Simulation summary

We ran HSE06 on lutetium orthoaluminate (LuAlO<sub>3</sub>) [R3m, #160] and found that its computed lowest direct bandgap is 5.394 eV.
We ran PBE on B2 FeCo (+3% uniaxial strain along [111]) and found that its density of states N(E) averaged over approximately E<sub>F</sub> ± 0.2 eV is 0.669 states/eV per atom, its Fermi velocity averaged over the Fermi surface is 3.962 10⁵ m/s, its degree of spin polarisation around E<sub>F</sub> is -54.91 %, its largest local magnetic moment (spin contribution) is 2.818 Bohr magnetons, its elastic strain energy is 9.451 meV atom⁻¹ and its σ<sub>uniaxial</sub> (tensile > 0) is 8.728 GPa. Measurements on unstrained FeCo (Pm-3m) find an ordered moment of 2.9 μB (for Fe, ordered alloy, neutron diffraction and magnetometer).
When a sheet of ZrSnS4 is calculated with WC, the IP is 6.46 eV.
We ran PBEsol on PbAg<sub>2</sub>AsI [P3m1, #156] and found that its lowest q = 0 optical phonon frequency ν<sub>opt</sub> (minus sign if imaginary) is 29.57 cm⁻¹.
When Ga<sub>2</sub>Sc<sub>2</sub>YN<sub>5</sub> [Imm2, #44] (on the lattice of YSc2In2N5) is calculated with LDA, the direction-averaged hole mass m<sub>h</sub> (harmonic mean) is 0.487 m₀.
We ran optB88-vdW on AlInO<sub>3</sub> [R32, #155] (+2.25% uniaxial strain along [0001]) (remark: doubtful) and found that its direction-averaged hole mass m<sub>h</sub> (harmonic mean) is 1.853 m₀.
We ran r2SCAN on tin(IV) oxide (SnO<sub>2</sub>) [P4<sub>2</sub>/nmc, #137] and found that its computed lowest direct bandgap is 1.796 eV. Measurements on SnO2 (P42/mnm) find a band gap of 3.5 eV (approximate).
We ran HSE06 on AlB<sub>2</sub>N<sub>3</sub> [Cc, #9] and found that its computed lowest direct bandgap is 4.788 eV.